Simulation summary

r²SCAN predicts that W on Hf's site next to a vacancy of O in monoclinic HfO2 [P21/c] (on the O site with 4 Hf neighbours at a mean 2.20 Å, net spin 2 μB at charge 0 and 3 μB at charge -1, in a metastable form at charge -1) has a mass-weighted displacement ΔQ between the charge states (0/-1) of 2.49 amu^½ Å and a largest displacement of an atom between the charge states (0/-1) of 0.14 Å.
HISS predicts that Ti at an interstitial site in zinc-blende gallium arsenide (spin magnetic moments of 2 and 3 μB in charge states +2 and +1, respectively) has a mass-weighted displacement ΔQ between the charge states (+2/+1) of 1.55 amu^½ Å and a largest displacement of an atom between the charge states (+2/+1) of 0.09 Å.